DFT results

rev-vdW-DF2 gives Ag at the coincidence interface of Cu(111) with two sheets of 2H-MoS2 (1 solute per 1.04 nm², 19:12 surface unit cell match, twist angle 6.6°, MoS$_2$ strain -0.2% and -0.2%) (remark: not checked against measurements; an idealized interface, with no sites tried inside the MoS2) a ΔE$_{seg}$ for the most stable segregation site, bulk Cu substitutional reference (negative = attractive) of -0.23 eV. r²SCAN+rVV10//rev-vdW-DF2 gives NiCl$_2$(ads) → NiCl(ads) + Cl(ads) on Ni-terminated δ-Ni$_2$Si(100) (axes b < a < c), H-precovered at 11.5 nm⁻² (supercell area of 1.05 nm²) (remark: this method puts whole depositions too far uphill; the layer rearranges into a higher form than its reference, and a lower one may exist) a reaction energy for separately adsorbed reactants and products of -0.63 eV. RPBE//r²SCAN+rVV10 gives the reaction N2H4 → NHNH2* + H* (dissociative adsorption) on bare Cu(110) surface (1.08 nm² supercell) (remark: not checked against measurements) a binding energy before reaction (negative if bound) of -0.46 eV, an energy of the product relative to the separated reactants of 0.13 eV and an energy of reaction from isolated reactants to product, at the best site identified of -0.01 eV. ωB97M-V//r²SCAN+rVV10 predicts that the reaction O-Si(OEt)3* + H2O → O-Si(OH)(OEt)2* + EtOH (co-reactant's ligand exchange; following O-H* + Si(OEt)4 → O-Si(OEt)3* + EtOH; the grafted Si is bonded to two O of the surface) on monoclinic HfO$_2$($\bar{1}$11) with hydroxyl coverages of 2.3 OH/nm² (terminal) and 2.3 OH/nm² (bridging) (1.31 nm² supercell) (remark: not checked against measurements) has a binding energy before reaction (negative if bound) of -1.37 eV and an E$_{rxn}$ at the most stable site found (separated products vs. separated reactants) of 0.12 eV. LAK on r²SCAN geometries predicts that an O atom (bonded to 1 In, 1 Ga and 2 Zn; 3.38 Å from the defect) at interstitial H (charge -1; as a hydroxyl; nearest metals Zn at 2.3 Å, Zn at 2.4 Å, Zn at 2.5 Å, In at 2.9 Å and Zn at 2.9 Å) in amorphous 5:1:6 indium-gallium-zinc oxide (remark: such values missed their lab check; a learned potential made the glass; it may ionize in a larger cell; metals trap two of the electrons, and in HSE06 such forms are almost never as stable as charge +1; includes a lasting rearrangement of the glass) has a ¹⁷O quadrupolar coupling constant C_Q of -4.04 MHz. ωB97X-D3(BJ) gives the gas-phase protolysis Co(EtCp)2 + HCOOH → Co(EtCp)(HCOO) + EtCpH (EtCpH: 1-ethylcyclopentadiene) (remark: a ground state's spin is unsure) a new Co–O bond length in the first product of 2.07 Å, a MBO(Co–O) for the new bond in the first product of 0.96 and a charge on Co in the first product from Hirshfeld population analysis of 0.38 e. r²SCAN predicts that the Ge–vacancy complex (Ge$_{\mathrm{Ga}}$–v$_{\mathrm{Ga}}$) in Ga1 N1 (μ$_{tot}$(q = -1) = 1 μB, μ$_{tot}$(q = -2) = 0 μB) (remark: such values missed their lab check) has a structural relaxation energy of the q = -1 state from the atomic positions of the q = -2 state of 0.35 eV, a S$_{HR}$ in charge state -1, from the geometry of charge state -2 of 7.7, an effective vibrational energy ħΩ of the charge -1 state along the -1/-2 configuration coordinate of 34 meV, a structural relaxation energy of the q = -2 state from the atomic positions of the q = -1 state of 0.52 eV, a S$_{HR}$ in charge state -2, from the geometry of charge state -1 of 11 and an effective vibrational energy ħΩ of the charge -2 state along the -1/-2 configuration coordinate of 41 meV. RPBE on r²SCAN geometries gives Cr migration by the interstitial mechanism in VN (P-6m2) (remark: not checked against measurements) an E$_m$ along [001] of 1.15 eV, an upper bound on the 3D migration barrier of 1.71 eV and a dissolution energy of Cr at the rate-limiting saddle point (reference: bulk chromium) of 9.46 eV. r²SCAN+rVV10 gives the band of the O-H stretch of weakly hydrogen-bonded OH bonded to Si (the lower in wavenumber of 2 such; one mode per cell) at the reacting site before the step O-H* + GaMe3 → O-GaMe2* + CH4 on low-cristobalite SiO$_2$(101) (single-silanol coverage: 4.9 nm⁻²) (1.6 nm² surface cell) (remark: not checked against measurements) an IR intensity per cell from the dynamic dipole normal to the surface of 18 km/mol. r²SCAN predicts that a Ga atom (bonded to 5 O; 3.84 Å from the defect) at interstitial H (charge -1; as H on metal; nearest metals Ga at 1.6 Å, Ga at 1.9 Å, Ga at 2.6 Å, Ga at 2.9 Å and Ga at 3.0 Å) in amorphous In-Ga oxide (In:Ga = 1:5) (remark: not checked against measurements; a learned potential made the glass; usually not the lowest form at this charge; without the cell's charged background, about 0.2 eV higher per unit of positive charge; with the core hole its sign may differ) has a Ga 1s BE shift (initial state only) vs. mean Ga BE of the defect-free film of 0.13 eV and a Ga 1s binding energy shift in the initial-state approximation, relative to the same atom without the defect of -0.04 eV. GGA-PBEsol gives HfO$_2$:(Ca,Nb) in the polar Pca2₁ phase, on 6.25% and 12.5% of cation sites respectively (stress-free, Hf$_{26}$Nb$_4$Ca$_2$O$_{64}$ SQS supercell, one configuration) (remark: not checked against measurements) a mean optical dielectric constant of 5.33. r²SCAN predicts that a Re substitutional on W (Re$_{\mathrm{W}}$) in hexagonal C1 W1 (P$\bar{6}$m2) (remark: not checked against measurements) has a heat of solution of rhenium (references: bulk Re and bulk W) of 0.07 eV. RPBE gives Fe cluster with 3 atoms on Ir(111) (lowest-lying isomer found, unreacted with the support) (remark: the same calculation in r2SCAN+rVV10 missed its lab check) an E$_b$/n relative to isolated adatoms (positive = attractive) of 0.06 eV, a detachment energy of one atom to an isolated adatom of 0.18 eV, an energy per metal atom referenced to the bulk phase of the metal of 0.42 eV and a per-atom atomization energy of the supported cluster, to free atoms and the bare surface of 3.85 eV. r²SCAN gives interstitial F (F$_{\mathrm{i}}$) diffusion in hexagonal Si2 V1 (P6$_2$22) (at the highest-energy saddle point for 3D diffusion, F coordinated by 2 Si and 1 V) a ħω of F (softer of two modes perpendicular to the path, fixed host) of 48 meV and a higher vibrational energy ħω of F perpendicular to the migration path (host atoms fixed) of 73 meV. r²SCAN+rVV10 predicts that B3-type BeO with Mg at 4.17% cation-site occupancy (stress-free, Be$_{46}$Mg$_2$O$_{48}$ SQS supercell, one configuration) has a volume per cation site of 13.98 Å3. PBE0-D3(BJ)//ωB97X-D3(BJ) predicts that the gas-phase dissociative ionization e⁻ + TiCl3(Me-amd) → TiCl2(Me-amd)⁺ + Cl + 2 e⁻ (Me-amd: N,N'-dimethylacetamidinato) (remark: not checked against measurements) has a 0 K thermochemical threshold energy of 10.11 eV. harmonic transition-state theory on r²SCAN+rVV10//rev-vdW-DF2 predicts that the loss of one F atom from adsorbed MoOF$_4$ to the Mo(110) surface, leaving MoOF$_3$* and F*, at an aluminum precoverage of 14.3 atoms per nm² (supercell area of 1.12 nm²) (remark: the same calculation in rev-vdW-DF2 missed its lab check on clean surfaces' barriers; may be too fast, as any rise to the separated fragments isn't counted) has a common logarithm of the reaction probability per molecule striking the surface from the gas at 300 °C of 0.0. HSE06 + one-dimensional multiphonon theory gives Ga on Si's site next to a vacancy of Si in 4H-SiC (P63mc) (on the hexagonal site of Si and the quasi-cubic site of Si, net spin 3 μB at charge -2 and 2 μB at charge -3) (remark: the spin is unsure; the pair isn't bound at some charges; the carrier changes its orbital on the way; from an extrapolated curve; such values missed their lab check badly, and real capture can be far faster) a direct non-radiative multiphonon capture cross-section for electrons at room temperature, defect initially in charge state -2 of 5.6e-21 cm², a direct non-radiative multiphonon capture cross-section for electrons at 150 K, defect initially in charge state -2 of 4.9e-22 cm², a direct non-radiative multiphonon capture cross-section for electrons at 450 K, defect initially in charge state -2 of 1.7e-20 cm², an electron capture coefficient C$_n$ at room temperature by direct multiphonon capture, initial charge state -2 of 1.1e-13 cm³/s and a local Arrhenius activation energy of the electron-capture cross-section σ$_n$ at about 300 K, trap charge -2 before capture of 0.08 eV. r²SCAN+rVV10 gives the etch step (*Si)2SiCl2 + HCl(g) → (*Si)SiCl3 + *SiH (HCl breaking the Si-Si back bond; once the site has reacted with 1 Cl2) on Si$_{0.5}$Ge$_{0.5}$(100)-2×1 with one Cl saturating the dangling bond of each dimer atom (Si site, nearest neighbors before the step: Cl 2.04 Å, Cl 2.06 Å, Si 2.33 Å, Si 2.33 Å, bond broken: 2.33 Å, cell area: 1.22 nm²) (remark: includes the strain of a crowded layer; one random arrangement of the alloy) an equilibrium length of the product's new Si-Cl bond of 2.04 Å and an equilibrium length of the product's new Si-H bond of 1.48 Å. PBEsol on rescaled r²SCAN geometries gives Mo on one Ru site paired with F displaced from the center of a second, vacant Ru site in Ru (P6_3/mmc, No. 194) (cell with 96 lattice sites, actual separation 3.54 Å, nominal site separation 4.27 Å, 3 bridging host atoms, F 3-fold coordinated to Ru) (remark: the same calculation in r2SCAN missed its lab check on indium's pairs in Cu and Ag; may include binding to the vacancy beside F; the interaction reaches far, so further shells and periodic images may matter) an E$_{bind}$ (> 0 attractive, < 0 repulsive) of -0.098 eV. r²SCAN+rVV10 gives a Cl atom (in C2H6ClSi; bonded to Si, and to Zr of the surface) of reacted SiMe2Cl2 (split into C2H6ClSi (on O and Zr) and Cl (on Zr)) on bare m-ZrO$_2$($\bar{1}$11) surface (coverage = 0.75/nm2) (remark: other products may be lower) a r(Cl-Si) of 2.15 Å, an interatomic distance of the Cl-Zr bond (adsorbate to substrate) of 2.87 Å and a height above the topmost non-hydrogen atom of the adsorbate-free surface of 1.9 Å. r²SCAN gives Zr_i in a-SiN:H ([H] = 20 at.%) (charge state q = +1, lowest-energy site per supercell, averaged over supercells) (remark: the glass is a bond-switching model; the guest binds to a flaw of the glass in some cells) a net atomic charge of Zr from Bader analysis of 2.00 e and a total spin magnetic moment of 1 μ_B. optB86b-vdW on r²SCAN geometries predicts that Fe diffusing by the vacancy mechanism in hexagonal B2 Ta1 (P6/mmm) (substitutional on the Ta site, paired with V_Ta) has a m_Fe, lowest-energy state of 0 μ_B. LAK on r²SCAN geometries predicts that Ta_Mg-doped MgZnO$_2$ (Pmc21) at 6.25% site fraction, 1.3×10²¹ Ta/cm³ (ordered alloy, periodic array of neutral dopants, at the undoped r2SCAN lattice, site symmetry 1, no spin-orbit coupling) (remark: the same calculation in HSE06 missed its lab check; another form is close in energy, and other methods may prefer it) has an optical effective mass along a of the undoped host in the rigid-band approximation at the same electron concentration of 0.496 m0, an optical mass for E ∥ b in the rigid-band model of the undoped crystal at matched electron density of 0.514 m0 and an electron optical mass parallel to c for the rigid-band host at equal carrier concentration of 0.505 m0.